Crystal	Symmetry	System	Theory	Result
alpha-lead(II) fluoride	-	(001)-oriented surface, thickness t = 7.8 Å	PBE	E_vac − E_VBM 6.61 eV
Al₃GaP₂As₂	Pm	Si_As defect (next to 4 Al), 12.5% Si doping	PBEsol+D3	calculated largest E_g near the Fermi energy 0.964 eV; calculated E_gap (HOMO-LUMO) 0.000 eV
SnZrS₄	Imma	-	TPSS	calculated minimum direct band gap 0.496 eV
NbMoSe4	P-6m2	neutral Nb interstitial, 24-atom cell, from the pure elements	r2SCAN+D3(BJ)	defect formation enthalpy ΔH_f 0.66 eV